First-principles data

Crystal  Symmetry  Case  observed  Theory  IP [eV]
ZnTe  #59  (010) slab, 13.2 Å thick film  ZnTe (phase not stated): ionisation energy = 5.76 eV (photothreshold)  r²SCAN  5.29